Computed values

Q: What does r2SCAN give for LiSnF5 in C2/c?
A: The mass density is 3.68 g/cm3, the energy above the convex hull of competing phases is 8 meV per atom and the atomisation energy per atom is 4.17 eV atom⁻¹.

Task: estimate the r2SCAN result for CsCu₅S₃ in #51.
Answer: mass density 5.39 g/cm3, energy above the convex hull of competing phases 11 meV per atom and atomisation energy per atom 3.70 eV atom⁻¹

Task: estimate the r2SCAN result for HgO₇S₂ in #14.
Answer: mass density 4.44 g/cm3, energy above the convex hull of competing phases -26 meV per atom and atomisation energy per atom 3.78 eV atom⁻¹

Task: estimate the r2SCAN result for Bi₂Ca₃Pd in #62.
Answer: mass density 6.10 g/cm3, energy above the convex hull of competing phases -25 meV per atom and atomisation energy per atom 3.46 eV atom⁻¹

Q: What does r2SCAN give for fcc gold (no spin)?
A: The mass density is 18.64 g/cm3, the atomisation energy per atom is 3.39 eV atom⁻¹ and the density of states at the Fermi level is 0.267 per eV per atom.
In the lab, Au (Fm-3m) shows a density of 19.32 g/cm³ (cast) and a cohesive energy of 368 kJ/mol (heat of sublimation).

Task: estimate the PBEsol result for BiNbTi₂ in #131.
Answer: mass density 9.04 g/cm3, energy above the convex hull of competing phases 71 meV per atom and density of states at the Fermi level 1.71 per eV per atom

Task: estimate the r2SCAN result for Eu₅O₁₂Ru₂ in #12.
Answer: mass density 7.30 g/cm3, energy above the convex hull of competing phases -6 meV per atom and atomisation energy per atom 5.57 eV atom⁻¹

Q: What does r2SCAN give for V72Ge23AsN24 in Fmm2?
A: The mass density is 6.75 g/cm3, the energy above the convex hull of competing phases is 15 meV per atom, the atomisation energy per atom is 5.34 eV atom⁻¹ and the density of states at the Fermi level is 0.60 per eV per atom.